Simulation summary

Q: What does rev-vdW-DF2 give for *CH3C(CH)CHC(CH2)CH3 → *CH3C(C)CHC(CH2)CH3 + *H over Ru(0001)?
A: The C-H distance in the transition state (breaking bond) is 1.56 Å, the magnitude of the transition state's imaginary frequency (rigid slab) is 783 cm-1, the net Bader charge on the adsorbate in the transition state is -0.78 e and the zero-point correction to the forward barrier is -0.10 eV.